Simulation summary

Compound & Space group & Theory & Result \\
\hline
BaAu2Cu3 & P6/mmm & PET-OMat-S (machine-learned potential) & c$_{44}$ 31.65 GPa; VRH Poisson's ratio 0.337; speed of sound (longitudinal, polycrystalline) 3.390 km/s; v$_{t}$ (polycrystal) 1.682 km/s; elastic Debye temperature θ$_{D}$ 208.3 K \\
Ba1 Pd1 Sn2 & R$\bar{3}$m, #166 & MACE-MPA-0 (machine-learned potential) & c$_{44}$ 24.56 GPa; VRH Poisson's ratio 0.296; speed of sound (longitudinal, polycrystalline) 3.102 km/s; v$_{t}$ (polycrystal) 1.669 km/s; elastic Debye temperature θ$_{D}$ 180.5 K \\
Ag2 Ba1 Pd1 & R$\bar{3}$m, #166 & PET-MAD-S 1.6 (machine-learned potential) & c$_{44}$ 9.42 GPa; VRH Poisson's ratio 0.335; speed of sound (longitudinal, polycrystalline) 3.175 km/s; v$_{t}$ (polycrystal) 1.582 km/s; elastic Debye temperature θ$_{D}$ 179.1 K \\
Cd2 Se1 Te2 Zn1 & P3m1, #156 & Stillinger-Weber (force field) & c$_{44}$ 22.37 GPa; VRH Poisson's ratio 0.294; speed of sound (longitudinal, polycrystalline) 3.783 km/s; v$_{t}$ (polycrystal) 2.043 km/s; elastic Debye temperature θ$_{D}$ 218.5 K \\
ordered In$_{0.2}$Ga$_{0.8}$P & I$\bar{4}$m2, #119 & SevenNet-l3i5 (machine-learned potential) & c$_{44}$ 45.29 GPa; VRH Poisson's ratio 0.269; H$_{V}$ (empirical estimate) 5.553 GPa; speed of sound (longitudinal, polycrystalline) 5.291 km/s; v$_{t}$ (polycrystal) 2.974 km/s; elastic Debye temperature θ$_{D}$ 352.1 K \\
In1 N4 Sc2 Y1 & P4mm, #99 & PET-MAD-S 1.6 (machine-learned potential) & c$_{44}$ 128.5 GPa; VRH Poisson's ratio 0.213; speed of sound (longitudinal, polycrystalline) 7.545 km/s; v$_{t}$ (polycrystal) 4.555 km/s; elastic Debye temperature θ$_{D}$ 644.6 K \\
As1 Cs3 O4 & P6$_{3}$, #173 & SevenNet-0 (machine-learned potential) & c$_{44}$ 6.84 GPa; VRH Poisson's ratio 0.335; speed of sound (longitudinal, polycrystalline) 2.078 km/s; v$_{t}$ (polycrystal) 1.036 km/s; elastic Debye temperature θ$_{D}$ 110.0 K \\
ZrSn2Ga & I4/mmm & PET-OMAD-S (machine-learned potential) & c$_{44}$ 18.84 GPa; VRH Poisson's ratio 0.351; speed of sound (longitudinal, polycrystalline) 3.978 km/s; v$_{t}$ (polycrystal) 1.908 km/s; elastic Debye temperature θ$_{D}$ 232.3 K \\